DFT results

When the first intermediate in the aqueous cleavage of the Ge-Ge bond of Ge(GeH3)(OH)2-GeH3 (a cluster model of germanium) by F⁻ (2 further explicit waters, etchant at 1 mol/L, associative path; at this point: adduct) is calculated with ωB97M-V/SMD//B3LYP-D4, the Wiberg bond index (WBI) for the Ge-Ge bond to the departing group is 0.92, the charge of the central Ge in Knizia's intrinsic atomic orbital scheme is 0.97 e, the IAO partial charge of the leaving germanium atom is 0.23 e and the Ge-F WBO (newly formed bond) is 0.32.
When the first intermediate in the aqueous cleavage of the Ge-Ge bond of GeH3-GeH3 (a cluster model of germanium) by F⁻ with NH4⁺ (3 further explicit waters, etchant at 1 mol/L, its parts already together, direct path with no adduct; at this point: with the bond broken and a new group on the center) is calculated with ωB97M-V/SMD//B3LYP-D4, the Wiberg bond index (WBI) for the Ge-Ge bond to the departing group is 0.08, the charge of the central Ge in Knizia's intrinsic atomic orbital scheme is 0.81 e, the IAO partial charge of the leaving germanium atom is -0.32 e and the Ge-F WBO (newly formed bond) is 0.50.
When the transition state in the aqueous oxidation of the Ge-Ge bond of GeH3-GeH3 (a cluster model of germanium) by H2O2 with F⁻ (3 further explicit waters, etchant at 1 mol/L, its parts already together, one-step oxidation; at this point: 2 Ge-O bonds form, Ge-Ge breaks, O-O breaks and H transfer) is calculated with ωB97M-V/SMD//B3LYP-D4, the Wiberg bond index (WBI) for the Ge-Ge bond to the departing group is 0.77, the charge of the central Ge in Knizia's intrinsic atomic orbital scheme is 0.35 e, the IAO partial charge of the leaving germanium atom is 0.35 e and the WBI(Ge–O, forming) is 0.26.